Calculated properties

Hf(NH)Br* → HfNBr* + H* on Hf/N-terminated HfN(100) was studied in harmonic transition-state theory on r2SCAN+rVV10//rev-vdW-DF2 (remark: the same calculation in rev-vdW-DF2 missed its lab check on barriers; the program warned about an electronic state; the barrier may be too low, as DFT didn't follow the whole path), where its log10 k_f(200 °C) in s⁻¹ equals 1.9, its log10 k_f(300 °C) in s⁻¹ equals 3.8, its log10 k_f(400 °C) in s⁻¹ equals 5.1 and its log10(k_rev/s⁻¹) at 300 °C, per site at unit coverages equals 5.3.

An O atom (neighbours Zn at 1.91 Å (which has 4 O), Zn at 1.95 Å (4 O), Zn at 1.96 Å (5 O), Zn at 2.34 Å (5 O)) in amorphous InGaZnO_x (In/Ga/Zn molar ratio 5/1/6) (defect-free quenched configuration #1, spectral broadening 1 eV, measured ZnO peak used as the energy calibration standard) was studied in r2SCAN with a full core hole (remark: such values missed their lab check; a learned potential made the glass), where its O K-edge absorption onset at a cross section of 0.25 Mb equals 531.69 eV, its center of gravity of the O K-edge absorption from 528 to 548 eV equals 538.59 eV, its energy of the 1st of 2 peaks in the oxygen K-edge X-ray absorption spectrum equals 534.4 eV and its O K-edge XAS peak position (peak 2 of 2) equals 544.0 eV.